DFT results

crystal, case, theory, remark, calculated thin-slab band gap including surface states after the reaction step and removal of any gaseous product [eV]
amorphous SiO2 with a free OH density of 1.4 nm⁻², "etch step (*O)3SiF + HF(g) + H2O(g) → (*O)2SiF2 + *OH + H2O(g) (HF breaking the Si-O back bond, with H2O as the proton's relay), at the Si that starts bonded to F at 1.58, O at 1.62, O at 1.64 and O at 1.66 Å, whose 1.66 Å bond breaks, 1.45 nm² cell", r²SCAN+rVV10, "one patch of a glass that a learned potential made; one site of one small amorphous model; other bonds change too; the surface is metastable, as it has a lower form", 5.73